First-principles data

Mn2FeGe (P4/mmm) / PBEsol / elastic tensor component C12: 146.5 GPa / elastic tensor component C13: 179.3 GPa / elastic tensor component C33: 283.1 GPa / elastic tensor component C44: 156.7 GPa / largest local magnetic moment (spin contribution): 2.026 μB / Voigt-Reuss-Hill Poisson ratio ν_VRH: 0.288
Heusler Co2FeSn / PBEsol / elastic tensor component C12: 162.0 GPa / elastic tensor component C44: 87.13 GPa / largest local magnetic moment (spin contribution): 2.907 μB / Voigt-Reuss-Hill Poisson ratio ν_VRH: 0.363 / longitudinal sound speed in the polycrystalline material: 5.162 km s⁻¹ / polycrystalline shear wave velocity: 2.393 km s⁻¹
CrFeSe2 (P-4m2) / rVV10 (remark: not the ground state) / elastic tensor component C12: 63.45 GPa / elastic tensor component C13: 18.11 GPa / elastic tensor component C33: 44.21 GPa / elastic tensor component C44: 13.00 GPa / largest local magnetic moment (spin contribution): 1.733 μB / Voigt-Reuss-Hill Poisson ratio ν_VRH: 0.268
FeNiSi2 (P4/mmm) / PBEsol / elastic tensor component C12: 169.9 GPa / elastic tensor component C13: 182.3 GPa / elastic tensor component C33: 242.4 GPa / elastic tensor component C44: 73.24 GPa / largest local magnetic moment (spin contribution): 0.637 μB / Voigt-Reuss-Hill Poisson ratio ν_VRH: 0.399